First-principles data

| Compound | Space group | Functional | Result |
|---|---|---|---|
| Mg4Zr3TiO12 | P-1 | HSE06 | Zr–neighbour distance averaged over the 6 closest atoms 2.089 Å |
| W4Ta2ZrHfC8 | P-1 | r2SCAN | Zr–neighbour distance averaged over the 6 closest atoms 2.285 Å |
| W2Nb4TaZrS16 | Amm2 | r²SCAN+D3(BJ) | Zr–neighbour distance averaged over the 6 closest atoms 2.529 Å |
| Mo4V2TiZrN8 | C2/m | r2SCAN | Zr–neighbour distance averaged over the 6 closest atoms 2.238 Å; Ti–neighbour distance averaged over the 6 closest atoms 2.183 Å |
| Zr3PbO7 | P2_1/m | r2SCAN | Zr–neighbour distance averaged over the 6 closest atoms 2.117 Å |
| Zr2VTe6 | C2/m | rVV10 | Zr–neighbour distance averaged over the 6 closest atoms 2.916 Å |
| TiZr2O4 | Fmmm | r2SCAN | Zr–neighbour distance averaged over the 6 closest atoms 2.175 Å |
| TaZrHf3S6Se4 | Cm | r²SCAN+D3(BJ) | Zr–neighbour distance averaged over the 6 closest atoms 2.619 Å; Ta–neighbour distance averaged over the 6 closest atoms 2.543 Å |
| V2Nb2Zr3HfN8 | P1 | r2SCAN | Zr–neighbour distance averaged over the 6 closest atoms 2.227 Å |
| ZrHf2S5Te | P1 | HSE06+D3 | Zr–neighbour distance averaged over the 6 closest atoms 2.612 Å |
| ZrHfK2O6 | Cm | HSE06 | Zr–neighbour distance averaged over the 6 closest atoms 2.113 Å |